Simulation summary

Calculations on a Cl atom (in Cl2HOV; bonded to V; one of 2 alike) of the adsorbed product of the step O-VCl3* + H2O + H2O → O-VCl2(OH)* + HCl + H2O (earlier: VCl4 binds at O-H and loses Cl as HCl) on α-cristobalite SiO$_2$(101) surface with 4.9 single silanol groups per nm² (surface coverage 0.61 nm⁻²) with PBEsol ΔSCF on r²SCAN+rVV10 geometries (remark: not checked against measurements; the product may have lower forms) yield a Cl 2p3/2 binding energy shift relative to Cl bonded to H in gas-phase HCl of -2.87 eV. Calculations on a Cl atom (bonded to Ta, and to Al of the surface; Cl-Ta 2.72 Å, Cl-surface Al 2.31 Å) of intact adsorbed TaCl5 on a-Al$_2$O$_3$ (7.2 F/nm²) (surface coverage 0.90 nm⁻²) with PBEsol ΔSCF on r²SCAN+rVV10 geometries (remark: not checked against measurements; one small patch, and a learned potential made the glass; the surface is metastable, as it has a lower form; a bond of the surface opens) yield a Cl 2p3/2 core-level shift vs. the mean of the 5 Cl atoms bonded to Ta in gas-phase TaCl$_5$ of -0.69 eV.